Calculated properties

GW (G0W0@r2SCAN) gives cubic potassium cadmium fluoride (Pm-3m) (cell parameters taken from RbCdF₃) a theoretical smallest valence-to-conduction band gap at the same k-point of 8.121 eV and a median optical transition energy E_med of 17.39 eV.
PET-MAD-S 1.6 (machine-learned potential) predicts that Li₂Ge₂Se₃ (C2/m) has a volume of 23.5 Å³ per atom.
HSE06 predicts that Ni₅Fe (P4/mmm) has a net magnetic moment μ of 1.12 μ_B/atom.
SCAN gives HgBaGe (P6₃/mmc) (remark: doubtful) an electronic density of states near the Fermi level (within about 0.2 eV) of 0.137 states/eV per atom.
mBEEF predicts that MgPb4S4Se (R3m) (remark: doubtful: it includes the strain energy of another functional's geometry) has an E_f of -0.70 eV atom⁻¹.
r2SCAN predicts that Zn₂IrMgO₆ (R3) (5 GPa) has a volume of 10.2 Å³ per atom.
HSE06 predicts that LiBi2NbO6 (P21/c) has an E_f of -1.82 eV atom⁻¹.
evGW0@r2SCAN gives C₂H₆Zn (P2₁/c) a theoretical smallest valence-to-conduction band gap at the same k-point of 7.150 eV.
HSE06 gives Zn₆AuCuIr₄ (P2/m) an electronic density of states near the Fermi level (within about 0.4 eV) of 0.182 states/eV per atom.
rSCAN predicts that Zn₂PSb₃ (Cmc2₁) (remark: doubtful: it includes the strain energy of another functional's geometry) has an E_f of 0.02 eV atom⁻¹.
HSE06 predicts that AgF₂H (R-3m) (under biaxial strain of +1% in the (0001) plane) has a theoretical smallest valence-to-conduction band gap at the same k-point of 3.494 eV.
PBEsol gives Pb4SSe2Te (I-42m) a volume of 39.5 Å³ per atom.
HSEsol gives In₃AuPt₂Gd₃ (P-62m) a volume of 21.8 Å³ per atom.
SCAN gives Pb3SiSe (Imma) (remark: doubtful: it includes the strain energy of another functional's geometry) an E_f of 0.15 eV atom⁻¹.
r2SCAN+D3(BJ) predicts that CS₁₄ (R-3m) (1 GPa) has a mh* (harmonic average over directions) of 2.447 m₀.
PBEsol predicts that NiSr₃N₂O (P4/mmm) (under biaxial strain of +0.75% in the (001) plane) (remark: doubtful: the gap is so narrow that the bands may be inverted) has a mh* (harmonic average over directions) of 0.826 m₀.